First-principles data

| formula | space group | system | theory | remark | result |
|---|---|---|---|---|---|
| Ir2CoZn | P4mm | (110) surface, 3.8 Å film | BEEF-vdW | - | WF 5.09 eV |
| Au4Ag7Sb | C2/m | - | GGA-PBEsol | - | formation energy from the elements -0.03 eV atom⁻¹ |
| Pd2RuHf3 | P4/mmm | - | r2SCAN meta-GGA | - | cell volume per atom 17.7 Å³/atom |
| FeNb5 | P4/mmm | - | MS0 | doubtful | net magnetic moment μ 0.07 μ_B/atom |
| platinum monoboride (PtB) | I4/mmm | (100) slab, 3.8-Å-thick slab | HSE06 hybrid DFT | doubtful: it includes the strain energy of another functional's geometry | surface energy per unit area 1.99 J/m2 |
| Nb5C2 | P-1 | neutral niobium vacancy (site 2 of 3), simulation box of 28 atoms | r2SCAN meta-GGA | - | D(E) averaged from about 0.4 eV below to about 0.4 eV above E_F 0.620 states/eV per atom |
| Co3SnGe2 | P6/mmm | neutral germanium vacancy, simulation box of 36 atoms | r2SCAN meta-GGA | - | D(E) averaged from about 0.4 eV below to about 0.4 eV above E_F 0.657 states/eV per atom |
| (11-20) Cu3NiSr2Si2 surface | P3m1 | 8.1-Å-thick slab | WC | - | WF 2.87 eV |
| Ge4C | P-1 | arsenic substituting for germanium (site 4 of 4), 1/24 substitution | r2SCAN+D3(BJ) | - | substitutional energy 0.25 eV |
| BaRh2In | - | (10-10) film, about 12 Å thick (on the ordered crystal's own axes) | r2SCAN meta-GGA | - | calculated band gap 0.00 eV |
| Sn3Mg4GeN8 | P1 | - | PET-OMAD-S (machine-learned potential) | - | cell volume per atom 13.4 Å³/atom |
| HfNbSnS6 | P312 | - | r2SCAN+rVV10 | - | D(E) averaged from about 0.2 eV below to about 0.2 eV above E_F 0.239 states/eV per atom |
| (100) Al4InPSb4 surface | I-4 | 19.2-Å-thick slab | r2SCAN meta-GGA | - | average nearest-neighbor distance 2.569 Å; slab thickness d between the centres of the outermost atoms 18.56 Å; closest atom–atom distance 2.390 Å |
| Fe2GeSi | P4/mmm | Al substituting for Si, 1 in 8 | DFT-LDA | doubtful: it includes the strain energy of another functional's geometry | substitutional energy -0.15 eV |
| Al3InP2As2 | Cm | oxygen substituting for phosphorus (next to 3 Al and 1 In), 1/8 substitution | r2SCAN meta-GGA | - | total spin moment per cell 1 μB; largest atomic spin magnetic moment 0.168 μB |
| WSb2S | C2/m | - | r2SCAN meta-GGA | - | closest atom–atom distance 2.377 Å |
| SnPb6Se2Te5 | I4mm | arsenic substituting for tellurium (site 1 of 5), 4% As substitution | DFT-LDA | doubtful: the cells may differ in a second way, such as a distortion that only some of them made, so their differences needn't come from the stated change | calculated largest E_g near the Fermi energy 0.412 eV |
| (11-20) Cd3Mg2SeTe4 surface | R3m | 4.5-Å-thick slab | HSE06 hybrid DFT | - | valence band maximum below the vacuum level 6.19 eV |
| chromium dibromide (CrBr2) | P42/mnm | (001) slab, 7.5-Å-thick slab | r2SCAN meta-GGA | - | calculated band gap 0.38 eV |
| Zr2Rh25 | R-3m | far pair | rev-vdW-DF2 | - | D(E) averaged from about 0.4 eV below to about 0.4 eV above E_F 1.309 states/eV per atom |
| Zr2Pt2GeSi | R3m | - | MACE-MPA-0 (machine-learned potential) | - | stiffness matrix element C44 55.12 GPa; VRH Poisson's ratio 0.346; longitudinal wave speed c_L in a polycrystal 5.141 km/s; S-wave velocity of the polycrystalline material 2.495 km/s; Debye characteristic temperature from elastic data 310.2 K |
| ErCrO3 | Pnma | (100) surface, 5.5 Å film | SCAN+rVV10 | - | valence band maximum below the vacuum level 4.41 eV |
| Zr2LaKO6 | C2/m | - | GGA-PBEsol | - | formation energy from the elements -3.18 eV atom⁻¹ |
| Al4Y3Ge2 | P31m | - | r2SCAN+SOC | - | D(E) averaged from about 0.4 eV below to about 0.4 eV above E_F 0.387 states/eV per atom |
| SnCdNa2Br6 | R3 | neutral antisite bromine on the sodium sublattice (site 1 of 2), vs. pure elements, 30 atoms/cell | HSE06 hybrid DFT | - | formation energy 3.83 eV |
| SrSn2Se3 | P-3m1 | Cl substituting for Se (next to 6 Sn), 1 in 12 | GGA-PBEsol | - | substitutional energy 0.19 eV |
| PtPd4Cu4 | I4/mmm | (001) surface, 7.4 Å film | HSEsol | - | calculated band gap 0.00 eV |
| WTa15 | Pm-3m | niobium substituting for tantalum (site 1 of 4), 1/30 substitution | GGA-PBEsol | - | D(E) averaged from about 0.4 eV below to about 0.4 eV above E_F 1.221 states/eV per atom |
| WTa3S6Te2 | P1 | neutral sulfur vacancy (site 5 of 6), simulation box of 24 atoms | r2SCAN+D3(BJ) | - | D(E) averaged from about 0.4 eV below to about 0.4 eV above E_F 0.496 states/eV per atom |
| Li2FrAs | - | film, in (010) orientation,, roughly 14 angstroms thick, using the ordered phase's crystallographic axes | HSE06 hybrid DFT | - | electron affinity χ 1.79 eV |
| HfSnS4 | P21/m | sheet, 2 layers | DFT-LDA | - | electron affinity χ 5.55 eV |
| SrZnBiSb | C2/m | neutral Zn vacancy, 32-atom cell, from the pure elements | r2SCAN+SOC | doubtful: it includes the strain energy of another functional's geometry | formation energy -0.05 eV |